DFT results

Task: estimate the DFT (r2SCAN) result for an O atom (bonded to 3 In; 3.31 Å from the defect) at interstitial H (charge -1; as a hydroxyl; nearest metals Ga at 2.5 Å, In at 2.6 Å, In at 2.9 Å, Ga at 2.9 Å and In at 3.0 Å) in InGaZnO4 in a low-density amorphous state at 5.24 g/cm³ (remark: not checked against measurements; a learned potential made the glass; metals trap two of the electrons, and in HSE06 such forms are almost never as stable as charge +1; includes a lasting rearrangement of the glass; without the cell's charged background, about 0.2 eV higher per unit of positive charge; with the core hole its sign may differ).
Answer: ΔEB(O 1s, initial state) with respect to the pristine-film O average -0.22 eV and initial-state ΔBE(O 1s) vs. the same atom without the defect -0.35 eV

Q: What does ωB97M-V//ωB97X-D3(BJ) give for the gas-phase dissociative ionization e⁻ + Nb(O)Me3 → Nb(O)Me2 + CH3⁺ + 2 e⁻ (remark: not checked against measurements)?
A: The thermodynamic energy threshold E_thr at 0 K is 12.82 eV.

Task: estimate the harmonic transition-state theory on rev-vdW-DF2 result for the reaction Si3H8* → SiH3SiH2SiH2* + H* on Si/Ti-terminated C54-TiSi2(131) (axes a < b < c) (remark: this method missed its lab check on barriers; a bond is so stretched that an adsorbate may be little more than its pieces; it probably has a faster way to split).
Answer: log10(k_rev/s⁻¹) at 300 °C, per site at unit coverages 7.3

Task: estimate the vdW-DF2 result for SiMe3(OEt) adsorbed on TiN(111), with a full layer of O in the places of the next N (molecularly adsorbed at 1.08 per nm²) (remark: an idealized termination; a bond of the surface opens).
Answer: shortest O_ads–Ti_surf bond distance 2.06 Å

Q: What does ωB97M-V//r²SCAN+rVV10 give for dicarbonyl(methylcyclopentadienyl)(nitrosyl)molybdenum adsorbed on hydroxylated monoclinic ZrO2(-111), with 4.5 bridging OH per nm² (1.33 nm² cell) (remark: not checked against measurements)?
A: The energy of molecular adsorption, with negative values meaning bound is -1.18 eV.

Q: What does DFT (r2SCAN) give for an O atom (bonded to 3 In; 2.61 Å from the defect) at an O vacancy holding two H (charge 0; as two H on metals; the missing O was bonded to 3 In and 1 Ga; nearest metals Ga at 1.9 Å, In at 2.2 Å, In at 2.3 Å, In at 2.5 Å and In at 3.4 Å) in amorphous In-Ga mixed oxide with a molar In-to-Ga ratio of 2:1 (remark: not checked against measurements; a learned potential made the glass; with the core hole its sign may differ)?
A: The ΔEB(O 1s, initial state) with respect to the pristine-film O average is 0.26 eV and the initial-state ΔBE(O 1s) vs. the same atom without the defect is 0.14 eV.

Task: estimate the DD-RSH-CAM result for a B substitutional on Si in tetragonal hafnium silicate (I4_1/amd).
Answer: dNN(B–O) at q = 0 1.44 Å, off-centre displacement of the B atom at charge 0 0.22 Å, dNN(B–O) at q = -1 1.49 Å and off-centre displacement of the B atom at charge -1 0.01 Å

Task: estimate the r²SCAN on r²SCAN+rVV10 geometries result for a Si atom (in C5H13O2Si; bonded to 2 O and C, and to O of the surface) of the adsorbed product of the step O-H* + Si(nPr)(OMe)3 → O-Si(nPr)(OMe)2* + MeOH on SiO2 (amorphous, 4.1 surface OH per nm²) (adsorption density 0.69 nm⁻²) (remark: one small patch, and a learned potential made the glass; the surface is metastable, as it has a lower form; the product may have lower forms).
Answer: ground-state Bader charge of Si 3.10 e, Bader charge on core-ionised Si, counting the hole's positive charge 2.97 e and Bader electrons gained by the adsorbate upon core-hole creation (overestimates the charge transfer) 0.21

Q: What does ωB97M-V//ωB97X-D3(BJ) give for gaseous Nb(NMe2) (name: (dimethylamido)niobium)?
A: The multiplicity of the most stable spin state is 5.

Q: What does B2GP-PLYP-D3(BJ)//ωB97X-D3(BJ) give for the gas-phase ion-pair formation e⁻ + GaMe(OMe) → Ga(OMe)⁺ + CH3⁻ + e⁻ (remark: not checked against measurements)?
A: The thermodynamic energy threshold E_thr at 0 K is 9.98 eV.

Task: estimate the binary-encounter-Bethe (BEB) theory on Hartree-Fock orbitals with an ωB97M-V threshold result for gaseous ZrHCl (name: chlorohydridozirconium) (remark: not checked against measurements; Hartree-Fock's electronic state may differ from DFT's).
Answer: total electron-impact ionization cross section at 8 eV 0.164 Å², total electron-impact ionization cross section at 10 eV 0.614 Å², total electron-impact ionization cross section at 12 eV 1.23 Å², total electron-impact ionization cross section at 15 eV 2.80 Å², total electron-impact ionization cross section at 20 eV 5.08 Å² and total electron-impact ionization cross section at 30 eV 7.49 Å²

Task: estimate the LAK + Boltzmann transport with a constant mean free path result for tetragonal Y2MgGe2 (P4/mbm) (r2SCAN-relaxed structure) (remark: not checked against measurements).
Answer: relative resistivity change in a transverse magnetic field (orbital effect, averaged over three axes, B times mean free path of 100 T nm) 2.4 %, relative resistivity change in a transverse magnetic field (orbital effect, averaged over three axes, B times mean free path of 1000 T nm) 65 %, orbital Δρ/ρ (B ∥ I, three-axis average, Bℓ = 100 T nm) 1.0 % and orbital Δρ/ρ (B ∥ I, three-axis average, Bℓ = 1000 T nm) 18 %

Q: What does HSE06 on r²SCAN geometries give for a metal with a share of the trapped electrons at an O vacancy (charge 0) in In-Ga-Zn oxide (amorphous, 3:1:1 metal atomic ratio) (remark: such values missed their lab check; a learned potential made the glass; some sites may ionize in a larger cell)?
A: The arithmetic mean of the unsigned ⁷¹Ga quadrupole couplings C_Q (eQV_zz/h) at 6 such gallium sites is 17.8 MHz, the lower end of the range of unsigned ⁷¹Ga quadrupole couplings C_Q at 6 such gallium sites is 12.0 MHz, the largest absolute ⁷¹Ga NQCC (C_Q) across 6 sites where that atom is Ga is 28.2 MHz and the 1σ spread of the ⁷¹Ga NQCC (C_Q, absolute value) across 6 Ga-occupied sites is 5.6 MHz.

Q: What does scalar-relativistic r²SCAN give for a single gas-phase pair of neutral Ni and Br atoms (lowest-energy spin-unrestricted solution found)?
A: The expectation value of the S² operator with the atoms 0.6 Å apart is 0.75, the expectation value of the S² operator with the atoms 0.7 Å apart is 0.76, the expectation value of the S² operator with the atoms 0.8 Å apart is 0.76, the expectation value of the S² operator with the atoms 0.9 Å apart is 0.75, the expectation value of the S² operator with the atoms 1 Å apart is 0.76 and the expectation value of the S² operator with the atoms 1.1 Å apart is 0.75.

Q: What does DFT (r2SCAN) give for a freestanding 3.07 nm (111) film of cubic scandium trialuminide (Pm-3m) (slab of 13 atomic layers, ordered H adlayer (3.5 atoms/nm²) on the top surface, 300 K, transport along [1-21]) (remark: not checked against measurements)?
A: The G_ball/W is 14.1 G₀/nm, the G_ballistic/A is 0.357 ×10¹⁵ S/m², the (G_bal/A)/(G_bal/A)_bulk is 0.634, the conductivity relative to bulk at the same constant relaxation time is 0.447 and the ballistic conductance relative to the clean film along the same crystal direction is 0.975.

Task: estimate the rev-vdW-DF2 result for Mo/N-terminated β-Mo2N(001) with an adsorbed layer of CH (1.08 nm² of surface per periodic cell) (remark: not checked against measurements; the surface itself rearranges).
Answer: mean energy of formation per adsorbate from CH4(g) and H2(g) at 6.5 per nm² 0.83 eV, mean energy of formation per adsorbate from CH4(g) and H2(g) at 7.4 per nm² 1.02 eV, mean energy of formation per adsorbate from CH4(g) and H2(g) at 11.1 per nm² 1.48 eV and mean energy of formation per adsorbate from CH4(g) and H2(g) at 13.0 per nm² 1.65 eV